DFT results

* MgCdZnTe₃ (#44): DFT-r2SCAN harmonic mean of the directional hole effective masses 0.297 m0, highest Gamma-point phonon wavenumber of the calculated cell 275.6 cm⁻¹